DFT results

C15H14BrMnN2O3S [P-1, #2] by r²SCAN+rVV10 => conduction-band effective mass at 18° from the a axis 11 mₑ, me* at 19° from the (010) plane normal 32 mₑ
Ti3AuCN [P-3m1, #164] by r2SCAN => calculated bandgap 0.00 eV